Simulation summary

* InGaZnO$_{4}$ (amorphous, low density, 4.75 g/cm³), In atom (with a share of the trapped electrons; neighbours O at 2.14, 2.16, 2.45 and 2.48 Å; nearest metal In at 2.97 Å; 2.95 Å from the defect) at interstitial H (charge -1; as a hydroxyl; nearest metals Zn at 2.5 Å, In at 2.8 Å, Ga at 2.9 Å, In at 2.9 Å and Ga at 3.5 Å): r2SCAN ΔSCF (remark: not checked against measurements; a learned potential made the glass; it may ionize in a larger cell; metals trap two of the electrons, and in HSE06 such forms are almost never as stable as charge +1; includes a lasting rearrangement of the glass; without the cell's charged background, about 0.2 eV higher per unit of positive charge) core-level In 3d binding-energy shift (relative to its element's mean in the defect-free film) -0.67 eV